Calculated properties

When CsAl(CN₂)₂ (No. 122) is calculated with r2SCAN+rVV10, the formation energy per atom is -0.62 eV per atom.
When K2Mn3F12 (R3m) is calculated with r2SCAN+U, the volume is 17.3 Å3/atom.
When Rb₂La₂ZnS₅ (No. 156) is calculated with DFT-HSE06, the computed Eg is 3.19 eV.
We ran DFT-r2SCAN on Fe(OH)Cl (Cmc21) and found that its volume is 13.1 Å3/atom.
We ran r2SCAN+rVV10 on Ba2Sr2As2Te (P63/mmc) and found that its computed Eg is 1.83 eV.
When SrGd2Al2O7 (I4/mmm) is calculated with r2SCANh, the computed direct band gap is 5.36 eV, the density ρ is 7.00 g cm⁻³ and the energy relative to competing phases is -19 meV atom⁻¹.
We ran DFT-r2SCAN on U₃ZrSb₅ (No. 193) and found that its volume is 26.5 Å3/atom.
We ran r2SCAN+D4 on Hg₆S₃F₂ (No. 42) and found that its formation energy per atom is -0.58 eV per atom.
When Co₂PdNb₄Se₁₂ (No. 12) is calculated with r2SCAN+rVV10, the computed Eg is 0.00 eV.
We ran r2SCANh on Li3BN2 (P42/mnm) and found that its net magnetic moment μ is 0.00 μ_B/atom.
When Rb₂Mn₃O₄ (No. 15) is calculated with PBEsol+DMFT at 600 K, the spectral weight on magnetic ions normalised to the total at the poorer edge of the DMFT energy gap, assigned 0 if there is no gap or a broad band sets it is 0.0 %.
When CaThF₆ (No. 51) is calculated with DFT-PBEsol, the volume is 12.4 Å3/atom.
When Na2CdS2 (Ibam) is calculated with DFT-HSE06, the computed direct band gap is 2.74 eV.
When Li3B2O4F (C2/c) is calculated with DFT-HSE06, the computed direct band gap is 8.09 eV.
When PdSnF₈ (No. 139) is calculated with DFT-HSE06, the computed direct band gap is 2.00 eV.
We ran DFT-r2SCAN on BaRh₂O₄ (No. 11) and found that its formation energy per atom is -1.58 eV per atom.